At the PBEsol level, the (010) surface of Cl1 O3 Se1 Sm1 in Pnma, orthorhombic (3.6 Å thick layer) shows an electron affinity of 6.04 eV.